{"formula": "triclinic C20H17N3O3", "sg": "P1, no. 1", "case": "at 1.5 GPa", "xc": "LDA", "remark": "doubtful", "hole mass (harmonic mean over directions) [m_e]": 6.580}
{"formula": "hexagonal KCdCO3H", "sg": "P-6m2, no. 187", "xc": "PBEsol", "remark": "doubtful", "hole mass (harmonic mean over directions) [m_e]": 4.109}